Calculated properties

Task: estimate the DFT-r2SCAN result for the trigonal LaAl$_{2}$Ge$_{2}$(11$\bar{2}$0) surface [P$\bar{3}$m1, no. 164] (6.5 Å thin film) (remark: doubtful: it includes the strain energy of another functional's geometry).
Answer: surface energy per unit area 0.9 J/m2